Computed values

At the r²SCAN level, Re at the Si position in α-quartz SiO2 (M_tot = 2 μ_B at q = +1, M_tot = 1 μ_B at q = 0) (remark: from an extrapolated curve; such barriers missed their lab check, and real ones can be far lower) shows a classical capture barrier from the configuration-coordinate curves (electron capture at charge +1) of 0.76 eV. At the HSE06 level, the Sr-H pair (Sr_Hf–H_i) in monoclinic HfO2 (M_tot = 0 μ_B at q = +1, M_tot = 1 μ_B at q = 0) (remark: one charge is never the lowest (negative U); the host also self-traps holes; from an extrapolated curve; such barriers missed their lab check, and real ones can be far lower) shows a classical capture barrier from the configuration-coordinate curves (hole capture at charge 0) of 0.40 eV and a Marcus capture barrier (hole capture at charge 0) of 0.48 eV. According to r²SCAN, N on the Si site in beta-Si3N4 (M_tot = 1 μ_B at q = +2, M_tot = 0 μ_B at q = +1) (remark: a lower electronic state was found; one vibration describes it poorly; one charge would lose its carrier to a band; such barriers missed their lab check, and real ones can be far lower) has a classical capture barrier from the configuration-coordinate curves (hole capture at charge +1) of 0.43 eV. At the r²SCAN level, Be on C's site in 4H-SiC (P63mc) (on the quasi-cubic site of C, net spin 2 μB at charge +2 and 3 μB at charge +1, in a metastable form at charge +2) (remark: it has rearranged away from the named sites; one charge is never the lowest (negative U); one vibration describes it poorly; the carrier changes its orbital on the way; such barriers missed their lab check, and real ones can be far lower) shows a classical capture barrier from the configuration-coordinate curves (hole capture at charge +1) of 0.28 eV and a Marcus capture barrier (hole capture at charge +1) of 0.08 eV. At the r²SCAN level, a Si vacancy in Si-I (M_tot = 0 μ_B at q = +2, M_tot = 1 μ_B at q = +1) (remark: one charge would lose its carrier to a band; may be wrong, to judge by measurements; such barriers missed their lab check, and real ones can be far lower) shows a classical capture barrier from the configuration-coordinate curves (hole capture at charge +1) of 0.18 eV and a Marcus capture barrier (hole capture at charge +1) of 0.13 eV. At the DD-r²SCAN level, an O-site vacancy in β-Ga2O3 (O site, CN = 3 (Ga), d_avg = 1.91 Å, M = 1 μB (q = +1), 0 μB (q = 0), metastable at q = 0) (remark: one charge is never the lowest (negative U); such barriers missed their lab check, and real ones can be far lower) shows a classical capture barrier from the configuration-coordinate curves (electron capture at charge +1) of 0.11 eV and a Marcus capture barrier (electron capture at charge +1) of 0.05 eV. At the r²SCAN level, Ga on the N site in alpha-GaN (total spin moment of 1 μB in the +3 charge state and 2 μB in the +2 charge state, with a metastable structure in the +2 charge state) (remark: one charge is never the lowest (negative U); a lower electronic state was found; one vibration describes it poorly; the carrier changes its orbital on the way; such barriers missed their lab check, and real ones can be far lower) shows a classical capture barrier from the configuration-coordinate curves (hole capture at charge +2) of 0.10 eV. According to r²SCAN, Se at the O position in alpha-Al2O3 (M_tot = 0 μ_B at q = +4, M_tot = 1 μ_B at q = +3) (remark: it has rearranged away from the named sites; one charge is never the lowest (negative U); an unsure charge correction; from an extrapolated curve; such barriers missed their lab check, and real ones can be far lower) has a classical capture barrier from the configuration-coordinate curves (electron capture at charge +4) of 2.36 eV. At the DD-r²SCAN level, S at the O position in cubic In2O3 (M_tot = 1 μ_B at q = +1, M_tot = 0 μ_B at q = 0) (remark: one charge is never the lowest (negative U); the host also self-traps holes; from an extrapolated curve; such barriers missed their lab check, and real ones can be far lower) shows a classical capture barrier from the configuration-coordinate curves (hole capture at charge 0) of 0.14 eV. At the r²SCAN level, the N-Si pair (N_Ge–Si_Ge) in diamond-cubic Ge (M_tot = 1 μ_B at q = 0, M_tot = 0 μ_B at q = -1) (remark: from an extrapolated curve; such barriers missed their lab check, and real ones can be far lower) shows a classical capture barrier from the configuration-coordinate curves (electron capture at charge 0) of 0.02 eV, a Marcus capture barrier (electron capture at charge 0) of 0.01 eV and a Marcus capture barrier (hole capture at charge -1) of 0.01 eV. According to r²SCAN, N at the O position in wurtzite ZnO (M_tot = 2 μ_B at q = +1, M_tot = 1 μ_B at q = 0) (remark: one charge is never the lowest (negative U); one charge would lose its carrier to a band; such barriers missed their lab check, and real ones can be far lower) has a classical capture barrier from the configuration-coordinate curves (hole capture at charge 0) of 0.13 eV. According to DD-r²SCAN, a substitutional Mo atom in diamond (C) (M_tot = 0 μ_B at q = +2, M_tot = 1 μ_B at q = +1) (remark: such barriers missed their lab check, and real ones can be far lower) has a classical capture barrier from the configuration-coordinate curves (hole capture at charge +1) of 0.32 eV and a Marcus capture barrier (hole capture at charge +1) of 0.15 eV.